Simulation summary

* HgCd2SeS2 in Imm2: r2SCAN+rVV10 calculated density 5.99 g/cm3, energy above the convex hull of competing phases 31 meV/atom, cohesive energy of the solid 2.62 eV/atom
* Pd₂Ti in I4/mmm, no. 139: DFT (r2SCAN) calculated density 9.48 g/cm3, energy above the convex hull of competing phases -6 meV/atom, cohesive energy of the solid 4.94 eV/atom, electronic DOS g(EF) 0.65 per eV per atom
* Ga₄NiTm in Cmcm, no. 63: DFT (r2SCAN) calculated density 8.54 g/cm3, energy above the convex hull of competing phases -4 meV/atom, electronic DOS g(EF) 0.28 per eV per atom
* cubic dirubidium telluride: DFT (r2SCAN) calculated density 3.17 g/cm3, energy above the convex hull of competing phases -168 meV/atom, cohesive energy of the solid 2.46 eV/atom [experiment: Rb2Te (phase not stated): density 3.62 g/cm³ (pycnometric)]
* TaNi7P2 in I4/mmm: DFT (r2SCAN) calculated density 9.16 g/cm3, energy above the convex hull of competing phases 33 meV/atom, cohesive energy of the solid 5.16 eV/atom, electronic DOS g(EF) 0.76 per eV per atom
* AgCaLi₂ in Pnna, no. 52: DFT (r2SCAN) calculated density 2.95 g/cm3, energy above the convex hull of competing phases 12 meV/atom, cohesive energy of the solid 2.18 eV/atom, electronic DOS g(EF) 0.44 per eV per atom
* MnPt₂Ta in I4/mmm, no. 139: DFT (r2SCAN) calculated density 17.06 g/cm3, energy above the convex hull of competing phases 37 meV/atom, cohesive energy of the solid 6.32 eV/atom, electronic DOS g(EF) 0.31 per eV per atom
* BaSi in Cmcm: r2SCAN+rVV10 calculated density 4.42 g/cm3, energy above the convex hull of competing phases -27 meV/atom, cohesive energy of the solid 4.08 eV/atom, electronic DOS g(EF) 0.25 per eV per atom [experiment: density 4.433 g/cm³ (X-ray)]